Computed values

r²SCAN+rVV10 predicts that non-crystalline Ga₂O₃-ZnO-ZrO₂ (molar ratio 50.4:28.6:21.1) (remark: a learned potential made the glass) has a mass density of 5.209 g/cm³, a modulus of elasticity of 104 GPa, an average cation coordination of 4.74, a bond length (mean) of 1.949 Å and a formation energy of -2.20 eV per atom.
r2SCAN gives non-crystalline SiO₂-SrO-Al₂O₃ (molar ratio 42.5:42.5:14.9) (remark: a learned potential made the glass) an ε(0) of 8.82.
a learned potential gives non-crystalline Al₂O₃-MgO-SiO₂ (molar ratio 30.7:43.1:26.1) a mass density of 2.765 g/cm³, an atomic number density of 82.28 atoms/nm³ and a mean coordination of the cations of 4.401.
r²SCAN with HSE06's shift gives non-crystalline Te₄₀Se₃₄As₂₆ (remark: a learned potential made the glass; this method failed a lab check: Tauc gap, between like materials) a theoretical Tauc gap of 0.864 eV.
r²SCAN with HSE06's shift gives non-crystalline TiO₂-ZrO₂-HfO₂ (32 mol% ZrO₂ and 18 mol% HfO₂, balance TiO₂) (remark: a learned potential made the glass) a theoretical Tauc gap of 4.26 eV and a refractive index at 633 nm of 2.274.
r²SCAN with HSE06's shift gives amorphous Ge14Se58S28 (remark: a learned potential made the glass) a refractive index at 1550 nm of 2.355.
r²SCAN with HSE06's shift predicts that non-crystalline Ge₃₂As₂₈Se₂₂S₁₈ (remark: a learned potential made the glass) has a refractive index at 1550 nm of 3.223.
r²SCAN+rVV10 predicts that amorphous Ge35As31Te34 (remark: a learned potential made the glass) has a mass density of 5.303 g/cm³, a modulus of elasticity of 30.2 GPa, a ⟨CN⟩ of 3.04, a bond length (mean) of 2.587 Å and a formation energy of 0.0876 eV per atom.
r2SCAN gives non-crystalline HfO₂-SiO₂-La₂O₃ (molar ratio 58.4:33.5:8.1) (remark: a learned potential made the glass) an ε(0) of 14.7.
r²SCAN with HSE06's shift predicts that non-crystalline Te₅₉Se₂₆Ge₁₅ (remark: a learned potential made the glass) has a refractive index at 1550 nm of 3.982.
r²SCAN with HSE06's shift gives amorphous Ge16As11Se73 (remark: a learned potential made the glass) a refractive index at 1550 nm of 2.596.
r²SCAN with HSE06's shift gives non-crystalline Se₄₂As₂₉Ge₂₉ (remark: a learned potential made the glass; this method failed a lab check: Tauc gap, between like materials) a theoretical Tauc gap of 1.09 eV.